bixbyite Sc2O3, migration of the La_Sc–V_Sc pair, path: the lowest for long-range travel, charge -3 by r2SCAN meta-GGA (remark: a rival form or path lies close; not checked against measurements) => Em(ΔV/V0 = -1.5%, hydrostatic strain) 2.671 eV, Em(ΔV/V0 = +1.5%, hydrostatic strain) 2.803 eV, lowest migration barrier over all orientations under -2% biaxial strain in the (001) plane 2.677 eV, activation energy for migration in the most favorable orientation, uniaxially stressed along [110] to -1% strain 2.771 eV, activation energy for migration in the most favorable orientation, uniaxially stressed along [110] to +1% strain 2.716 eV
anatase TiO2, Cr_i migration, path: the lowest for long-range travel, charge +3 by r2SCAN meta-GGA (remark: a rival form or path lies close; the supercell may bias an open shell's anisotropy; not checked against measurements) => Em(ΔV/V0 = -1.5%, hydrostatic strain) 1.102 eV, Em(ΔV/V0 = +1.5%, hydrostatic strain) 1.128 eV, hopping barrier for (001) biaxial strain of -2% 0.974 eV, hopping barrier for (001) biaxial strain of +2% 1.249 eV, activation energy for migration in the most favorable orientation, uniaxially stressed along [100] to -1% strain 1.014 eV, activation energy for migration in the most favorable orientation, uniaxially stressed along [100] to +1% strain 1.071 eV
bixbyite Y2O3, Si_i migration, path: the lowest for long-range travel, charge 0 by r2SCAN meta-GGA (remark: a rival form or path lies close; not checked against measurements) => Em(ΔV/V0 = -1.5%, hydrostatic strain) 1.459 eV, Em(ΔV/V0 = +1.5%, hydrostatic strain) 1.420 eV, lowest migration barrier over all orientations under -2% biaxial strain in the (001) plane 1.594 eV, lowest migration barrier over all orientations under +2% biaxial strain in the (001) plane 1.355 eV, activation energy for migration in the most favorable orientation, uniaxially stressed along [110] to -1% strain 1.494 eV, activation energy for migration in the most favorable orientation, uniaxially stressed along [110] to +1% strain 1.433 eV
zinc-blende AlAs in F-43m, Au migration by the interstitial mechanism, path: the lowest for long-range travel, charge +1 by r2SCAN meta-GGA (remark: a rival form or path lies close; not checked against measurements) => Em(ΔV/V0 = -1.5%, hydrostatic strain) 0.209 eV, Em(ΔV/V0 = +1.5%, hydrostatic strain) 0.257 eV, lowest migration barrier over all orientations under -2% biaxial strain in the (001) plane 0.174 eV, lowest migration barrier over all orientations under +2% biaxial strain in the (001) plane 0.224 eV, activation energy for migration in the most favorable orientation, uniaxially stressed along [110] to -1% strain 0.225 eV, activation energy for migration in the most favorable orientation, uniaxially stressed along [110] to +1% strain 0.241 eV